DFT results

compound & symmetry & case & functional & remark & result \\
\hline
Zr3Mo3N4 & R32 & Ta substituting for Zr, 1 in 12 & r²SCAN+SOC & - & mean density of states in a window of roughly ±0.4 eV centred on E_F 0.492 states/eV per atom \\
Ti13Si3 & Pmm2, orthorhombic & - & r²SCAN+SOC & - & mean density of states in a window of roughly ±0.4 eV centred on E_F 0.961 states/eV per atom \\
Fe2Pt & Fd-3m, cubic & neutral missing Fe atom (v_Fe), 24-site supercell & PBEsol & - & mean density of states in a window of roughly ±0.4 eV centred on E_F 0.850 states/eV per atom; spin polarisation near the Fermi level -8.53 %; total magnetic moment per cell 40.05 μ_B; maximum spin magnetic moment on a single atom 2.545 μ_B \\
Ca2Au2MgZn3Ga2 & C2, monoclinic & - & WC & - & mean density of states in a window of roughly ±0.4 eV centred on E_F 0.424 states/eV per atom \\
TiRuSi & Pnma, orthorhombic & As-for-Si substitution (As_Si), substituted fraction x = 1/8 & r²SCAN & - & mean density of states in a window of roughly ±0.4 eV centred on E_F 0.474 states/eV per atom \\
LaSnSe & I4/mmm & neutral Se interstitial, 30-atom cell & rev-vdW-DF2 & - & mean density of states in a window of roughly ±0.4 eV centred on E_F 0.285 states/eV per atom \\
Ru2NiCuAl4 & Cm, monoclinic & Co-for-Ni substitution (Co_Ni), substituted fraction x = 1/4 & r²SCAN & - & mean density of states in a window of roughly ±0.4 eV centred on E_F 0.348 states/eV per atom \\
A15 Nb3Ir & - & Re-for-Ir substitution (Re_Ir), substituted fraction x = 1/8 & r²SCAN & - & mean density of states in a window of roughly ±0.4 eV centred on E_F 0.653 states/eV per atom \\
HfFe4Pd & F-43m, cubic & neutral missing Hf atom (v_Hf), 24-site supercell & HSE12s & doubtful: the run may have ended in a false, metastable or unconverged electronic or spin state & mean density of states in a window of roughly ±0.4 eV centred on E_F 0.497 states/eV per atom; spin polarisation near the Fermi level -34.33 %; total magnetic moment per cell 45.68 μ_B; maximum spin magnetic moment on a single atom 3.298 μ_B \\
Ti6CO2 & Pnnm, orthorhombic & neutral missing C atom (v_C), 36-site supercell & PBEsol & - & mean density of states in a window of roughly ±0.4 eV centred on E_F 0.731 states/eV per atom \\
Ba2ZrRuO6 & Fm-3m, cubic & neutral missing O atom (v_O), 30-site supercell & r²SCAN & - & mean density of states in a window of roughly ±0.4 eV centred on E_F 0.210 states/eV per atom; spin polarisation near the Fermi level -96.72 %; total magnetic moment per cell 6 μ_B; maximum spin magnetic moment on a single atom 1.538 μ_B \\
La2FeZnC & P4/mmm & - & HISS & - & mean density of states in a window of roughly ±0.4 eV centred on E_F 0.421 states/eV per atom \\
FeAl6 & Cmcm & Sn substituting for Fe, 25% Sn & LDA & - & mean density of states in a window of roughly ±0.4 eV centred on E_F 0.441 states/eV per atom \\
copper aluminate (CuAl2O4) & I41/amd, tetragonal & - & r²SCAN & - & mean density of states in a window of roughly ±0.4 eV centred on E_F 0.426 states/eV per atom; spin polarisation near the Fermi level -96.71 %; maximum spin magnetic moment on a single atom 0.668 μ_B \\
Ba3Ag2 & R-3, rhombohedral & Ca-for-Ba substitution (Ca_Ba) (14-fold site), substituted fraction x = 1/18 & BLYP & - & mean density of states in a window of roughly ±0.4 eV centred on E_F 0.865 states/eV per atom \\
IrB3 & P63/mmc, hexagonal & Al-for-B substitution (Al_B) (6-fold site), substituted fraction x = 1/54 & HSE12 & - & mean density of states in a window of roughly ±0.4 eV centred on E_F 0.287 states/eV per atom \\